Simulation summary

H abstraction from CH3OH* forming CH3O* and H* on Mo(321) functionalized with 1.8 acac per nm², 1.67 nm² cell, acac: acetylacetonate
functional: RPBE//rev-vdW-DF2
remark: not checked against measurements; the layer has a lower arrangement that the search missed
ΔE of reaction with adsorbates at infinite separation: -1.32 eV

hydroxylated (111) surface of MgO bearing 13.1 bridging OH groups per nm², following replacement of 13.1 of these groups per nm² with bromine, reaction OH(surface) + HBr(g) → Br(surface) + H2O(g), 0.92 nm² cell
functional: r2SCAN+rVV10
remark: not checked against measurements; a rebuilt layer, which a real surface needn't reach
mean reaction energy between zero coverage and this coverage: 0.39 eV
mean differential reaction energy over the coverage step from 9.8 per nm² to this coverage: 0.38 eV

In-Ga-Zn oxide (amorphous, 4:1:1 metal atomic ratio), In atom (bonded to 6 O; 3.97 Å from the defect) at interstitial H (charge +1; as a hydroxyl; nearest metals In at 2.6 Å, In at 2.7 Å, In at 2.7 Å, In at 3.0 Å and In at 3.1 Å)
functional: r2SCAN
remark: such values missed their lab check, which had only other elements; a learned potential made the glass
quadrupole coupling constant C_Q of ¹¹⁵In: 229 MHz
asymmetry parameter η of the electric field gradient tensor: 0.41

gas-phase formation of B(OH)3 and HBr from BBr(OH)2 and H2O by protonolysis
functional: transition-state theory with Eckart tunneling on ωB97M-V//ωB97X-D3(BJ)
remark: this method missed its lab check on rates
common logarithm of the high-pressure limiting rate coefficient in cm³ molecule⁻¹ s⁻¹ at 100 °C: -17.9
common logarithm of the high-pressure limiting rate coefficient in cm³ molecule⁻¹ s⁻¹ at 200 °C: -16.9
common logarithm of the high-pressure limiting rate coefficient in cm³ molecule⁻¹ s⁻¹ at 300 °C: -16.2
common logarithm of the high-pressure limiting rate coefficient in cm³ molecule⁻¹ s⁻¹ at 400 °C: -15.7

SiH2Cl2* → SiHCl2* + H* step on a NiSi(111) slab with Ni/Si termination and 1.9 Me-amd per nm² already adsorbed, 1.54 nm² cell, Me-amd: N,N'-dimethylacetamidinate
functional: r2SCAN+rVV10//rev-vdW-DF2
remark: the same calculation in rev-vdW-DF2 missed its lab check on clean surfaces' barriers; an adsorbed state may be short-lived; the barrier may be too high, as the path starts above the reactants' lowest state; the layer rearranges into a higher form than its reference, and a lower one may exist; the search may have missed a lower arrangement of the layer; the saddle is mainly another motion than the bond's breaking
reaction barrier measured from the adsorbed reactant: 0.47 eV

β-ZrF4 (-111) facet, ligand transfer F* + In(CH3)3 → CH3* + InF(CH3)2, which hands CH3 to a top Zr atom (originally bonded to 6 F), 1.80 nm² cell
functional: ωB97M-V//r2SCAN+rVV10
remark: r2SCAN+rVV10 missed its lab check on barriers; a higher saddle may lie on the way; a lower path may exist; the barrier may be largely the molecule's release from another site; the saddle may be that of another motion
saddle-point energy relative to the separated reactants: -0.27 eV
reverse barrier from the adsorbed products: 0.68 eV
maximum energy climb along the path through desorption, from any state to a later one: 2.15 eV

interstitial O in amorphous Ga-Zn-O with an Ga/Zn atomic ratio of 1/1, at a site where it rests at charge 0 as a peroxide ion, with O bonded to Ga at 1.92 Å, Ga at 1.93 Å, and O bonded to Zn at 2.04 Å, Zn at 2.13 Å
functional: HSE06
remark: a learned potential made the glass; not checked against measurements, and a related check on crystals missed; a single hole may be bound too weakly; one site in one model; may include the glass's own relaxation; includes a lasting rearrangement of the glass; a lower form of another sort isn't counted
E_CBM - E(1-/2-): 2.08 eV
E(1-/2-) - E_VBM: 0.75 eV

zinc-blende indium(III) phosphide, Au dopant on an In site, charge -2
functional: HSE06 (partly with r2SCAN force constants) + T-matrix
remark: not checked against measurements; the defect's scattering is probably a little low; a charged defect's resonance can depend on the cell's size
lowest resonance frequency of phonon scattering from scattering phase shifts, sharp and broad resonances alike: 1.3 THz

F-decorated V_S near the interface of h-BN on 1L MoS2, 1.5 Å into the monolayer MoS2 from interface 1
functional: HSE06+D3(BJ)
remark: one site in one model; shallow levels aren't counted; includes a wider rearrangement of the stack
equilibrium charge state at EF = E_VBM of monolayer MoS2: 1 e
most stable charge state for EF at the CBM of single-layer MoS2: -1 e

In2O3 (amorphous), O atom (bonded to 3 In at 2.06 to 2.18 Å), defect-free, quenched sample 5
functional: LAK on r2SCAN geometries
remark: such values missed their lab check; a learned potential made the glass
¹⁷O quadrupolar coupling constant C_Q: 3.66 MHz

amorphous indium zinc oxide with an atomic In:Zn ratio of 1:2, O atom (neighbours Zn at 1.96 Å (which has 4 O), Zn at 2.09 Å (4 O), In at 2.19 Å (6 O), In at 2.21 Å (6 O)), defect-free, quenched sample 3, 1 eV broadening, energy scale calibrated to ZnO's measured peak
functional: r2SCAN with half a core hole
remark: not checked against measurements; a learned potential made the glass
σ_peak (O K-edge absorption, 1st of 2 peaks): 1.35 Mb
O K-edge XAS peak cross-section (peak 2 of 2): 0.83 Mb

second reaction intermediate for cleavage of the Si–N bond in Si(NH2)2(OH)-N(SiH3)2 (silicon nitride cluster model) by H2PO4⁻ in aqueous solution, 3 further explicit waters, etchant at 1 mol/L, associative path; at this point: adduct
functional: B3LYP-D4/C-PCM
Si-N bond distance (bond to the leaving group): 1.762 Å

ordered Hf0.5Zr0.5O2 (Pc), C dopant on an O site, on the O site with 1 Hf + 2 Zr neighbours at a mean 2.11 Å, net spin 1 μB at charge +1 and 0 μB at charge 0, in a metastable form at charge +1
functional: HSE06
remark: one charge is never the lowest (negative U); the host also self-traps holes; such barriers missed their lab check, and real ones can be far lower
classical barrier to hole trapping by the defect in charge state 0, from configuration-coordinate curves: 0.85 eV
Marcus barrier height for hole trapping at the defect with charge 0: 0.86 eV

4H-silicon carbide, Mg–N complex (Mg(Si)–N(C)), in its lowest form at each charge
functional: r2SCAN
remark: not checked against measurements
E(0/1-) - E_VBM: 0.51 eV
dε(0/-1)/dP, referenced to the VBM: 1 meV/GPa
linear pressure coefficient of E_CBM − ε(0/-1): 1 meV/GPa

baddeleyite (zirconium dioxide), Ta–Y complex (Ta(Zr)–Y(Zr)), charge -1, spin 1/2, about C1 symmetry, nucleus: Zr with 7 O at 2.05 to 2.28 Å, 3.43 Å from the atom with the most spin
functional: r2SCAN on HSE06 geometries
remark: hardly checked against measurements for such a metal; the isotropic part lacks core polarization; in a test radical the isotropic part was over 25% off the all-electron value
Zr-91 spin-dipolar hyperfine constant A_dip (A∥ = A_iso + 2A_dip): 0.54 MHz

rhodium silicide (RhSi) (Pnma), Au diffusion via vacancies, on Rh's site, paired with a vacancy of Rh, axes b < a < c
functional: r2SCAN
q_Bader(Au) at the transition state: -0.91 e
magnetic moment of Au at the transition state: 0 μB
relaxation volume at the saddle point: 7.0 Å^3
d_min(Au-Si) at the TS: 2.46 Å
d_min(Au-Rh) at the TS: 2.92 Å

amorphous InGaZnO4 with 6.9 OH per nm², band of the rock of CH3 bonded to C (mixed with the rock of CH2 bonded to C and N; the higher in wavenumber of 2 such; one mode per cell) at the reacting site before the step O-H* + O-SiH2(NEt2)* → (O)2SiH2* + HNEt2 (earlier: SiH2(NEt2)2 binds at O-H and loses NEt2 as HNEt2), 1.2 nm² cell
functional: r2SCAN+rVV10
remark: not checked against measurements; one small patch, and a learned potential made the glass
surface-normal component of the infrared intensity per cell: 4.0 km/mol

Te-doped AlSb (F-43m, 5.4×10²⁰ cm⁻³, 3.12% of Sb sites substituted), periodic array of neutral dopants, at the undoped r2SCAN+rVV10 lattice, no spin-orbit coupling
functional: HSE06 on r2SCAN geometries
remark: this method missed its lab check; the sampled k-points may miss some valleys
Fermi level relative to the valence band maximum: 1.920 eV
optical m* for n-type carriers: 0.408 m₀
unscreened plasma frequency: 1.34 eV

short-circuited metal-ferroelectric-metal capacitor of P4mm PbTiO3(001) with SrO-terminated SrRuO3(001) as the metal, 17 cation planes thick, ending in TiO2, cubic perovskite SrRuO3 strained to fit the film, abrupt single-domain model, with Nb in place of all the outermost cations at its top interface, polarized away from the top interface, reached by spontaneous reversal from the opposite polarity
functional: r2SCAN+rVV10
remark: not checked against measurements
mid-film ε⊥ (vs. bulk clamped to the film's in-plane lattice): -1.2 %
bulk ⟨Δz⟩ (mean out-of-plane polar cation–anion offset): 0.41 Å

InAs (F-43m), in shear on (111) along [1-10], other stresses relaxed
functional: PBEsol
shear component of the Cauchy stress at an imposed shear strain of 1.4%: 0.29 GPa
shear component of the Cauchy stress at an imposed shear strain of 3.5%: 0.73 GPa
shear component of the Cauchy stress at an imposed shear strain of 7%: 1.42 GPa
shear component of the Cauchy stress at an imposed shear strain of 10.5%: 2.05 GPa
shear component of the Cauchy stress at an imposed shear strain of 14%: 2.60 GPa
shear component of the Cauchy stress at an imposed shear strain of 17.5%: 3.05 GPa

theta-aluminum oxide, Ga–H complex (Ga(Al)–H(i)), charge -1, C1 symmetry, local vibrational mode: the highest of 3, an asymmetric Al-H-Al stretch
functional: r2SCAN
deuterium isotopic shift Δν in the harmonic approximation (D substituted for the defect H): -588.9 cm^-1
ratio of harmonic wavenumbers before and after replacing the H atom in the defect with deuterium: 1.397

amorphous gallium zinc oxide with an atomic Ga:Zn ratio of 5:1, Ga atom (bonded to 5 O; 3.93 Å from the defect) at interstitial H (charge +1; as a hydroxyl; nearest metals Ga at 2.5 Å, Ga at 2.5 Å, Ga at 2.8 Å, Zn at 3.1 Å and Zn at 3.3 Å)
functional: r2SCAN
remark: not checked against measurements; a learned potential made the glass; without the cell's charged background, about 0.2 eV higher per unit of positive charge; with the core hole its sign may differ
initial-state Ga 1s core-level shift (CLS) from the mean Ga binding energy in the defect-free film: -0.08 eV
initial-state Ga 1s core-level binding energy shift relative to the same atom in the defect-free structure: 0.04 eV

pristine Si(001)(2×1), band of the Ge-N stretch of NH2 bonded to Ge (mixed with the wag of NH2 bonded to Ge; one mode per cell) at the reacting site after the step NH3(g) → NH2* + H* (at neighbouring atoms of two dimers in one row (bare Ge and bare Ge)), 2.4 nm² cell
functional: r2SCAN+rVV10
remark: the product may have lower forms
⟨d⟩ of the stretching bonds: 1.865 Å
axial component of the bond's Cartesian interatomic force constant: 15.7 eV/Å²
relative contribution of the named vibration to the band: 61 %

Sn-O bond breaking by F⁻(aq) in SnO modeled as a Sn(OH)-OSnOH cluster, 3 further explicit waters, etchant at 1 mol/L, a path on which the metal first binds the new group
functional: ωB97M-V/SMD//B3LYP-D4
remark: this method missed its lab check; includes the metal's uptake of water; the metal may hold too few waters; forms with a further bridge, which can be much lower, were left out
Gibbs free energy of the reactant complex relative to the separated reactants at 25 °C: -53.1 kJ/mol
ΔG‡(TS1) vs. separated reactants (Sn–F formation, 25 °C): -32.1 kJ/mol
Gibbs free energy of the intermediate (bond intact, new non-water ligand on the metal) relative to the separated reactants at 25 °C: -79.4 kJ/mol
Gibbs free energy of TS2 (Sn–O bond cleavage) relative to the separated reactants at 25 °C: -49.2 kJ/mol
ΔG of the product complex vs. separated reactants (25 °C): -56.3 kJ/mol

amorphous In-Zn oxide (In:Zn = 5:1), Zn atom (bonded to 3 O; to 4 O without the defect; 3.85 Å from the defect) at an O vacancy (charge +2; the missing O was bonded to 2 In and 2 Zn; nearest metals Zn at 2.3 Å, In at 2.4 Å, In at 2.4 Å, Zn at 2.7 Å and In at 3.8 Å)
functional: r2SCAN
remark: not checked against measurements; a learned potential made the glass; without the cell's charged background, about 0.2 eV higher per unit of positive charge; with the core hole its sign may differ
initial-state Zn 1s core-level shift (CLS) from the mean Zn binding energy in the defect-free film: 0.72 eV
initial-state Zn 1s core-level binding energy shift relative to the same atom in the defect-free structure: 0.70 eV

the reaction MoOBr2* → MoOBr* + Br* on Si-terminated Mo5Si3(110)
functional: RPBE//rev-vdW-DF2
remark: this method puts whole depositions too far uphill
ΔE of reaction with adsorbates at infinite separation: -0.16 eV

a 3-atom Co cluster on hydroxylated monoclinic HfO2(-111), with 2.3 terminal OH and 2.3 bridging OH per nm², lowest form found, unreacted with the surface
functional: rev-vdW-DF2
remark: the same calculation in r2SCAN+rVV10 missed its lab check; rests on an intact structure that is metastable against reacting with the surface
cluster binding energy per atom vs. separated adatoms on the surface (positive = bound): 0.63 eV
detachment energy of one atom to an isolated adatom: 1.34 eV
ΔE per atom relative to bulk metal: 2.13 eV
mean adsorption energy per atom relative to free atoms (positive = exothermic): 3.04 eV

CuInP2S6-type monolayer of CuSbP2Se6, relaxed from a polar start, dipole pointing up
functional: PBEsol
remark: the same calculation in r2SCAN+rVV10 missed its lab check; another form is lower than the polar one
height of the mobile cation above the mid-plane of the layer: 1.212 Å

HfS2 (P-3m1) with V on 11.1% of the Hf sites (1.7×10²¹ cm⁻³), bulk layered crystal, periodic array of neutral dopants, at the undoped r2SCAN+rVV10 lattice, no spin-orbit coupling
functional: TASK on r2SCAN+rVV10 geometries
remark: not checked against measurements
calculated average energy of the lowest in-gap majority-spin V d state, referenced to the valence band maximum: 0.15 eV
calculated bottom of the lowest majority-spin V d level in the gap (above the valence band edge): 0.03 eV
calculated top of the lowest in-gap V d level in the majority-spin channel, above the VBM: 0.29 eV
filling of the lowest in-gap V d level (majority spin): 51 %
share on V of the lowest majority-spin V d level in the gap: 72 %

amorphous indium gallium oxide with an atomic In:Ga ratio of 1:5, O atom (bonded to 1 In and 2 Ga; 2.94 Å from the defect) at an O vacancy with one H 2.2 Å away (charge -1; as H on metal; the missing O was bonded to 3 Ga; the metals nearest to the vacant site are Ga at 1.5 Å, Ga at 1.6 Å, Ga at 2.2 Å, In at 3.2 Å and Ga at 3.4 Å)
functional: r2SCAN
remark: not checked against measurements; a learned potential made the glass; metals trap two of the electrons, and in HSE06 such forms are almost never as stable as charge +1; without the cell's charged background, about 0.2 eV higher per unit of positive charge; with the core hole its sign may differ
initial-state O 1s core-level shift (CLS) from the mean O binding energy in the defect-free film: -0.54 eV
initial-state O 1s core-level binding energy shift relative to the same atom in the defect-free structure: 0.05 eV

Al1 N1 Ti2 (P6_3/mmc), Rh dopant on a Ti site
functional: optB86b-vdW on r2SCAN geometries
remark: not checked against measurements
dissolution energy of Rh with elemental bulk Rh and Ti as reference states: 2.03 eV

bare CoSi2(111), ending in a Si-Co-Si trilayer, ordered monolayer of the thiol C18H38S (R-SH → RS* + ½ H2, R = octadecyl), 3.28 molecules per nm², 2 per cell
functional: BEEF-vdW on rev-vdW-DF2 geometries
remark: this kind of calculation missed its lab check; such changes were mostly too negative
work function change upon coating: -1.54 eV